1. Ca2AlO3Cl (P4/nmm): r2SCAN meta-GGA energy of formation -3.2 eV/atom
2. NbON (I41md): r2SCAN meta-GGA energy of formation -1.9 eV/atom
3. RbCu2I3 (Cmcm): r2SCAN+rVV10 energy of formation -0.7 eV/atom
4. cubic Hf2MoPd (Fm-3m): r2SCAN meta-GGA energy of formation -0.4 eV/atom
5. orthorhombic Ag4Al3 (Immm): r2SCAN meta-GGA energy of formation 0.0 eV/atom
6. hexagonal TlMo3S3 (P63/m): r2SCAN meta-GGA energy of formation -0.7 eV/atom
7. orthorhombic Nd2Ni2Ag (Cmmm): r2SCAN meta-GGA energy of formation -0.3 eV/atom
8. Ag4ZrIr3(SO4)8 (P-1): r2SCANh energy of formation -1.3 eV/atom
9. MgNiGeO4 (Pnma): r2SCAN+U energy of formation -2.1 eV/atom
10. tetragonal ordered Sn0.5Ge0.5S2 (I-4): r2SCAN+rVV10 energy of formation -0.4 eV/atom
11. monoclinic Pt15B16As (Cm): r2SCAN meta-GGA energy of formation -0.1 eV/atom
12. monoclinic CoB2O4 (cobalt metaborate) (C2/c): r2SCANh energy of formation -2.3 eV/atom